Computed values

Crystal  Space group  System  Method  Remark  Result
a-InGaZnO (In:Ga:Zn = 2:1:2)  -  O atom (bonded to 1 In, 1 Ga and 1 Zn; 3.21 Å from the defect) at an O vacancy holding one H (charge -1; as H on metal; the missing O was bonded to 1 In, 1 Ga and 1 Zn; nearest metals Ga at 1.9 Å, Zn at 1.9 Å, In at 2.2 Å, In at 3.5 Å and Ga at 3.5 Å)  r²SCAN  not checked against measurements; a learned potential made the glass; it may ionize in a larger cell; metals trap two of the electrons, and in HSE06 such forms are almost never as stable as charge +1; without the cell's charged background, about 0.2 eV higher per unit of positive charge; with the core hole its sign may differ  initial-state ΔBE(O 1s) vs. the O mean in the defect-free film -0.25 eV; ΔEB(O 1s, initial state) with respect to the same site in the defect-free cell 0.08 eV
substitutional Sn on one Si site 4.1 Å below the Si-terminated NbSi₂(101̄2) surface  -  -  BEEF-vdW on rescaled rev-vdW-DF2 geometries  the same calculation in rev-vdW-DF2 missed its lab check on pure metals  substitutional energy of Sn at the Si site (reference states: crystalline α-Sn and Si) 1.65 eV
bare monoclinic HfO2(-111)  -  ordered monolayer of the amine C4H11N (R-NH2 → RNH2*, R = butyl), 4.58 molecules per nm², 2 per cell  BEEF-vdW on rev-vdW-DF2 geometries  this kind of calculation missed its lab check; such changes were mostly too negative  change in work function after coating, taken as the vacuum-level step with band bending neglected -2.63 eV
SnCl + I⁺ dissociation channel of isolated SnClI⁺  -  -  ωB97M-V//ωB97X-D3(BJ)  not checked against measurements  energy of dissociation at 0 K 3.74 eV
SiO2 on Si0.75Ge0.25(110) strained to Si  -  O atom (bonded to 2 Si at 1.60 to 1.61 Å with an angle of 166°; 2.5 Å from the defect's centre; 0.4 Å into the amorphous SiO2 from the interface) at interstitial O (charge 0; 0.3 Å into the Si0.75Ge0.25 from the interface) in a stack  r²SCAN ΔSCF on HSE06 geometries  atoms' shifts narrowly missed their lab check; one small model of the interface  O 1s XPS peak shift toward higher binding energy from the average position inside the amorphous SiO₂ before the defect is introduced -0.79 eV
reaction Al(CH3CH(CH2)CH3)2(CH3CH(CH3)O)* → Al(CH3CH(CH2)CH3)2* + CH3CH(CH3)O* on Al-terminated Al3Ti(110)  -  -  harmonic transition-state theory on rev-vdW-DF2  this method missed its lab check on barriers  log10 of the forward rate constant in s⁻¹ at 200 °C 5.3; log10 of the forward rate constant in s⁻¹ at 300 °C 6.5; log10 of the forward rate constant in s⁻¹ at 400 °C 7.4; base-10 logarithm of the per-site reverse rate constant in s⁻¹ at 300 °C and unit coverages 7.6; log10 of the reactive uptake coefficient per gas-surface collision at T = 300 °C 0.0
wurtzite Al0.75Sc0.25N with Be on 6.25% of the cation sites and compensating vacancies on 2.08% of the N sites  -  stress-free, one quasi-random Al33Sc12Be3N47 cell, single domain  LDA  not checked against measurements  piezoelectric stress constant e33 2.30 C/m²; piezoelectric stress constant e31 -0.69 C/m²; piezoelectric stress constant e15 -0.29 C/m²; effective e31 of a clamped film -1.98 C/m²
YAu2Si2  I4/mmm  r2SCAN structure  HSE06  -  ballistic-limit conductance per cross-sectional area, current crossing the (001) plane 0.410 ×10¹⁵ S/m²; ballistic-limit conductance per cross-sectional area, current crossing the (100) plane 0.406 ×10¹⁵ S/m²; ballistic-limit conductance per cross-sectional area, current crossing the (110) plane 0.396 ×10¹⁵ S/m²; ballistic-limit conductance per cross-sectional area, current crossing the (101) plane 0.416 ×10¹⁵ S/m²; ballistic-limit conductance per cross-sectional area, current crossing the (111) plane 0.404 ×10¹⁵ S/m²
CCH₂CH₂C on Ru(0001)  -  -  rev-vdW-DF2  -  net Bader charge of the adsorbate -0.80 e; work-function difference between the surface with and without the adsorbate, one adsorbate per 1.02 nm² -0.55 eV; highest unscaled harmonic adsorbate frequency ω_max 2962 cm⁻¹
4H-SiC  P63mc  vacancy of C next to a vacancy of C, on the quasi-cubic site of C and the quasi-cubic site of C, net spin 0 μB at charge 0 and 1 μB at charge -1  HSE06 + one-dimensional multiphonon theory  from an extrapolated curve; such values missed their lab check badly, and real capture can be far faster  direct multiphonon electron capture cross-section at room temperature, charge state 0 7.7e-16 cm²; direct multiphonon electron capture cross-section at 150 K, charge state 0 8e-16 cm²; direct multiphonon electron capture cross-section at 450 K, charge state 0 8.5e-16 cm²; direct multiphonon electron capture coefficient at room temperature for the defect in charge state 0 1.5e-08 cm³/s; Ea of the electron capture cross section around 300 K, defect initially in charge state 0 0.00 eV
AlN(101̄0) with one NH₂ on each surface Al atom and one H on each surface N atom  -  Al atom (in AlCl2; bonded to 2 Cl, and to 2 N of the surface) of the adsorbed product of the step N-H* + AlCl3 → N-AlCl2* + HCl, coverage 1.08 per nm²  r²SCAN ΔSCF on r²SCAN+rVV10 geometries  not checked against measurements; the product may have lower forms  Al 2p3/2 XPS peak shift in binding energy, referenced to Al with 3 bonded Cl neighbours in AlCl₃ vapour -3.77 eV; Al 2p3/2 binding-energy shift excluding final-state relaxation, relative to Al coordinated to 3 Cl in gaseous AlCl₃ -2.35 eV; final-state effect on the Al 2p3/2 core-electron binding energy shift from Al bonded to 3 Cl in gaseous AlCl₃ -1.42 eV
pristine Al(111)  -  surface Al atom (bonded to 9 Al, and to Mo of the adsorbate; 0.1 Å above the adsorbate-free surface's top heavy atom; one of 3 alike) beside the adsorbed product of the step Mo(CO)6 → Mo(CO)5* + CO*, coverage 0.91 per nm²  r²SCAN ΔSCF on r²SCAN+rVV10 geometries  its lab check passed, but had no case like this; the product may have lower forms  Fermi-referenced Al 2p3/2 XPS binding energy calibrated to a single measured peak 72.75 eV; Al 2p3/2 binding energy shift relative to the substrate peak 0.10 eV; initial-state component of the Al 2p3/2 binding energy shift with respect to the substrate line 0.18 eV; Al 2p3/2 final-state shift vs. the substrate line -0.08 eV
Ga-Zn-O in the amorphous phase (Ga:Zn at. ratio 5:1)  -  O atom (bonded to 3 Ga; 3.02 Å from the defect) at an O vacancy (charge 0; the missing O was bonded to 2 Ga and 2 Zn; nearest metals Zn at 1.6 Å, Ga at 1.6 Å, Zn at 2.2 Å, Ga at 2.3 Å and Ga at 3.2 Å)  HSE06 on r²SCAN geometries  such values missed their lab check; a learned potential made the glass  electric quadrupole coupling constant C_Q of the O-17 nucleus 6.18 MHz
gaseous SiFI2  -  name: fluorodiiodosilyl radical  B2GP-PLYP-D3(BJ)//ωB97X-D3(BJ)  not checked against measurements  ionization energy without geometry relaxation 8.43 eV; vertical EA 2.07 eV; EA_adiab 3.03 eV; vertical detachment energy of the anion 3.55 eV
Ca2Rh5B4  Fmmm  r2SCAN structure, axes a < b < c  LAK + Boltzmann transport with a constant mean free path  the same calculation in r2SCAN missed its lab check  nH(295 K) from the magnitude of the mean Hall coefficient 1.17 ×10²² cm⁻³; μ_Hall/ℓ (T = 295 K, MFP ℓ in nm) 2.96 cm²/(V s)
B2H6 adsorbed on TiN(111), with a full layer of NH in the places of the next N  -  coverage 1.08 per nm², intact  vdW-DF2  not checked against measurements; an idealized termination  binding energy to the surface (negative if bound) -0.27 eV
the gas-phase dissociative electron attachment e⁻ + ReO2Cl3 → ReO2Cl2⁻ + Cl  -  -  r²SCAN-D4//ωB97X-D3(BJ)  not checked against measurements  thermochemical threshold at 0 K -0.36 eV
bare Si(100), with buckled dimers (p(2×2))  -  band of the Si-N stretch of N bonded to two C and Si (mixed with the motion of the slab's own bonds; symmetric N-C stretch of CH3 bonded to N; one mode per cell) at the reacting site after the step SiMe3(NMe2) → SiMe3* + NMe2*, 1.2 nm² cell  r²SCAN+rVV10  not checked against measurements; this method's intensities are noisy on Si and Ge, and weak ones by twofold or more; the product may have lower forms  IR band intensity per simulation cell (electric field along the surface normal) 3.5 km/mol
a-Ir₂₀Si₈₀  -  melt-quenched  PBEsol  not fully relaxed; a learned potential made the glass  typical nearest-neighbour Ir–Ir separation 3.11 Å; Ir-to-closest-Si separation (typ.) 2.37 Å; typical nearest-neighbour Si–Si separation 2.37 Å
SiF2I2 adsorbed on Ru/Si-terminated CsCl-type RuSi(110)  -  -  r²SCAN+rVV10//rev-vdW-DF2  the same calculation in rev-vdW-DF2 missed its lab check on binding energies; an adsorbed state has a lower form, perhaps behind a barrier  Gibbs adsorption energy within the harmonic approximation at 200 °C and 10 Pa 0.35 eV; Gibbs adsorption energy within the harmonic approximation at 300 °C and 10 Pa 0.61 eV; Gibbs adsorption energy within the harmonic approximation at 400 °C and 10 Pa 0.87 eV
the reaction Al(N(CH3)2)(Cp)* → Al(N(CH3)2)* + (Cp)* on Al/Rh-terminated RhAl(110)  -  -  harmonic transition-state theory on rev-vdW-DF2  this method missed its lab check on barriers; no saddle, and the path may rise further  log10 of the forward rate constant in s⁻¹ at 200 °C 12.8; log10 of the forward rate constant in s⁻¹ at 300 °C 12.7; log10 of the forward rate constant in s⁻¹ at 400 °C 12.6; base-10 logarithm of the per-site reverse rate constant in s⁻¹ at 300 °C and unit coverages 10.2
EtCOOH adsorbed on amorphous Al2O3 with 7.2 OH per nm²  -  coverage 0.90 per nm², intact  r²SCAN+rVV10  one small patch, and a learned potential made the glass; the surface is metastable, as it has a lower form  shortest bond length between an O atom of the adsorbate and an Al atom of the surface 1.90 Å; shortest hydrogen bond (O-H···O), adsorbate H to acceptor 1.53 Å; largest-magnitude change in O-H bond length on adsorption (signed) 0.076 Å; largest-magnitude change in C-O bond length on adsorption (signed) -0.066 Å
wurtzite zinc(II) oxide  P6₃mc  vacancy–H defect pair (Vac(Zn)–Hᵢ), charge 0, spin 1/2, about C1 symmetry, nucleus: O with 3 Zn at 2.00 to 2.01 Å, with the most spin  r²SCAN on HSE06 geometries  -  ¹⁷O nuclear quadrupole coupling e²Qq/h -5.43 MHz; Voronoi spin population of the atom 0.488 electrons
the reaction Ni(iPr-dad)2(g) + Si2H6(g) → NiSi2(s) + 4 CH3C(CH2)NH2(g) + 2 C2H4(g) + H2(g)  -  iPr-dad: 1,4-diisopropyl-1,4-diazabutadiene  r²SCAN+rVV10//rev-vdW-DF2  this method missed its lab check, putting depositions too far uphill  reaction energy without zero-point or thermal corrections 0.37 eV; free energy of reaction, ΔGr, at 200 °C and a partial pressure of 1 bar for each gas -3.70 eV; free energy of reaction, ΔGr, at 300 °C and a partial pressure of 1 bar for each gas -4.54 eV; free energy of reaction, ΔGr, at 400 °C and a partial pressure of 1 bar for each gas -5.37 eV